DFT results

SrCuMnSe3 (Cmcm) by r2SCAN meta-GGA → mean Bader charge (Sr) 1.51 e, mean Bader charge (Cu) 0.38 e, mean Bader charge (Mn) 1.21 e, mean Bader charge (Se) -1.03 e
CaLaPt4In2 (P-6m2) by r2SCAN meta-GGA → volume 21.2 Å³ per atom
Co3Sn2Se2 (R-3m) by r2SCAN meta-GGA → bulk modulus 103 GPa
Cr5O12 (Pbcn) by r2SCAN+U → hole mass (along c) 22 m_e, hole mass (along a) 24 m_e, hole mass (along b) 28 m_e